Calculated properties

With r2SCAN+rVV10, we obtain for InHgB2C2 (P-3m1) an electronic density of states near the Fermi level (within about 0.2 eV) of 0.307 states/eV per atom.